Mg2HgCdSe4 (No. 115) by r2SCAN+rVV10 -> magnetic moment per atom 0.00 μB/atom
Li11Nb12O36 (No. 1) by r2SCAN (remark: the magnetic order is undecided) -> magnetic moment per atom 0.02 μB/atom
FeGa (No. 191) by r2SCAN -> magnetic moment per atom 0.00 μB/atom
SrYF5 (No. 15) by r2SCAN+rVV10 -> magnetic moment per atom 0.00 μB/atom
Y2TiN3 (No. 164) by r2SCAN -> magnetic moment per atom 0.00 μB/atom
Fe2CoAl8 (No. 12) by r2SCAN -> magnetic moment per atom 0.00 μB/atom
SmNbRu2 (No. 123) by r2SCAN (remark: 4f moments left out) -> magnetic moment per atom 0.05 μB/atom
Pt7Sn (No. 225) by r2SCAN -> magnetic moment per atom 0.00 μB/atom
BiCu3Te3 (R-3) by r2SCAN+rVV10 -> magnetic moment per atom 0.00 μB/atom
Mo4Cr3 (No. 139) by r2SCAN -> magnetic moment per atom 0.00 μB/atom
Ba3CuZn3 (Imm2) by r2SCAN+rVV10 -> magnetic moment per atom 0.00 μB/atom
PSe (No. 14) by r2SCAN+rVV10 -> magnetic moment per atom 0.00 μB/atom
Hf4PdC3 (No. 166) by HSE06 -> magnetic moment per atom 0.00 μB/atom
SbTe2 (No. 164) by r2SCAN+D4 -> magnetic moment per atom 0.00 μB/atom
LaGaTeO6 (No. 163) by r2SCAN+rVV10 -> magnetic moment per atom 0.00 μB/atom
NbBe3 (R-3m) by r2SCAN -> magnetic moment per atom 0.00 μB/atom
Rb2Pb2O3 (No. 199) by r2SCAN+rVV10 -> magnetic moment per atom 0.00 μB/atom
hafnium digermanide (No. 63) by r2SCAN -> magnetic moment per atom 0.00 μB/atom
Mn3Fe2Si3 (No. 193) by r2SCAN -> magnetic moment per atom 1.61 μB/atom
NiCoAs2S2 (P21) by r2SCAN -> magnetic moment per atom 0.17 μB/atom
TaFeIr2 (P4/mmm) by r2SCAN -> magnetic moment per atom 0.00 μB/atom
rhodium ditelluride (No. 205) by r2SCAN -> magnetic moment per atom 0.00 μB/atom
SrV4O8 (C2/m) by r2SCAN+U (remark: the magnetic order is undecided) -> magnetic moment per atom 0.46 μB/atom
dihafnium sulfide (No. 12) by r2SCAN -> magnetic moment per atom 0.00 μB/atom